crystal, space group, system, method, result
C3H12AlN, #160, 3 GPa, HISS, calculated E_gap 7.39 eV
Co4Al3Ge, #47, "-3% uniaxial deformation along [001], cell otherwise fixed", TASK, net magnetic moment μ 0.21 μB/atom
NiPd2CuSn4, #12, -, SevenNet-l3i5 (machine-learned potential), bulk modulus B_0 92 GPa
La2In2Ge2O, #139, using the La2Y2Ge2O cell parameters, DFT (r2SCAN), "elastic stiffness coefficient c33 95.64 GPa; elastic stiffness coefficient c44 21.87 GPa; Voigt-Reuss-Hill Poisson ratio ν_VRH 0.252; speed of sound (longitudinal, polycrystalline) 3.867 km/s; aggregate shear-wave velocity V_S 2.228 km/s; Debye characteristic temperature from elastic data 253.8 K"
Li2HgSiSSe3, #1, "50% unlike-species pairs, P1 ordering", DFT-PBEsol, V/N 23.0 Å^3/atom
TaNb2VN4, Pmm2, at 6 GPa, PET-MAD-S 1.6 (machine-learned potential), V/N 10.1 Å^3/atom
Zn4SiGe3O12, #8, ε_biax = +3% in the (010) plane, DFT (r2SCAN), E_strained − E_unstrained 5.837 meV per atom; mean in-plane stress σ_∥ (positive = tensile) 2.515 GPa
V6Cr2Mo3In, Immm, at 6 GPa, hybrid DFT (HSE06), calculated E_gap 0.00 eV
K3BiAs6Se12, #147, -, DFT-PBEsol, electron effective mass 0.29 mₑ
Pb2YNbO6, #12, -, DFT-PBEsol, hole eff. mass (directional harmonic avg.) 0.761 mₑ; median optical transition energy E_med 5.598 eV
SrCaB4C4, #124, -, PET-OMAD-S (machine-learned potential), aggregate shear-wave velocity V_S 5.289 km/s; Debye characteristic temperature from elastic data 783.5 K
V2Re7, P-3m1, -2.4% biaxial strain in the (0001) plane, BLYP, V/N 14.9 Å^3/atom